Computed values

- OH-terminated monoclinic HfO₂(-111) (2.3 terminal and 2.3 bridging OH nm⁻²), reaction O-H* + Ru(EtCp)2 → O-Ru(EtCp)* + EtCpH (Ru(EtCp)2 = bis(ethylcyclopentadienyl)ruthenium), supercell area of 1.31 nm²: optB88-vdW//r2SCAN+rVV10 (remark: not checked against measurements) reaction energy from the separated reactants to the adsorbed products 0.05 eV, overall energy change of reaction from isolated reactants to isolated products 1.69 eV, ΔE_r for non-interacting reactants going to non-interacting products, with the surface annealed 1.48 eV, byproduct desorption energy, E_des 1.64 eV
- TiN (100), bare, reaction MoO2Cl2 → MoO2Cl* + Cl* at a full inhibitor layer of iodoethane (bound by EtI → C2H5* + I*; 1.7 per nm²), 10 Pa gas pressure, 1.78 nm² cell: transition-state theory on rev-vdW-DF2//r2SCAN+rVV10 (remark: not checked against measurements; with estimated vibrations) Arrhenius parameter E_a for the rate constant from the adsorbed state at 400 °C 0.55 eV, log10 of the surface reaction rate constant relative to the adsorbed state, k in s⁻¹, T = 400 °C 9.1, log10 of the back-reaction rate constant in s⁻¹ at 400 °C 10.4, log10 of the forward rate per site in s⁻¹ at 400 °C, ignoring the reverse reaction 4.2
- α-cristobalite SiO₂(101) at a coverage of 4.9 Cl nm⁻², reaction MoOCl4 → MoOCl4* (with its Mo=O added across a bond of the surface's Si, which opens), supercell area of 1.63 nm²: r2SCAN+rVV10 Bader atomic charge of the Si atom taking part in the reaction, at the transition state 3.29 e, Bader atomic charge of the Mo atom taking part in the reaction, at the transition state 2.47 e
- W(110) (clean surface), reaction ZrCl4 → ZrCl3* + Cl* at a full inhibitor layer of butanethiol (bound by BuSH → C4H9S* + ½ H2; 6.1 per nm²), 10 Pa gas pressure, 1.48 nm² cell: transition-state theory on optB88-vdW//r2SCAN+rVV10 (remark: not checked against measurements; from a constrained structure, not a true saddle; the top may be a constrained point on the way into the layer; with estimated vibrations) Arrhenius parameter E_a for the rate constant from the adsorbed state at 250 °C 4.11 eV, log10 of the surface reaction rate constant relative to the adsorbed state, k in s⁻¹, T = 250 °C -27.5, decadic logarithm of the reaction probability per incident molecule at 250 °C -40.1
- Ru(0001) (clean surface), reaction Rh(acac)3 → C15H20O6Rh* + H* (by C-H scission; Rh(acac)3 = tris(acetylacetonato)rhodium), supercell area of 1.57 nm²: r2SCAN+rVV10 Bader atomic charge of the Ru atom taking part in the reaction, at the transition state 0.06 e, Bader atomic charge of the C atom taking part in the reaction, at the transition state -0.09 e, Bader atomic charge of the H atom taking part in the reaction, at the transition state -0.03 e
- Cu(111) (clean surface), reaction Ru(tmm)(CO)3 → Ru(tmm)(CO)2* + CO* (Ru(tmm)(CO)3 = tricarbonyl(trimethylenemethane)ruthenium) at a full inhibitor layer of 1,2,4-triazole (bound by triazole → C2H2N3* + ½ H2; 5.4 per nm²), supercell area of 1.48 nm²: rev-vdW-DF2//r2SCAN+rVV10 (remark: not checked against measurements; the inhibitors move aside, over an unknown barrier) reaction energy from the separated reactants to the adsorbed products -0.06 eV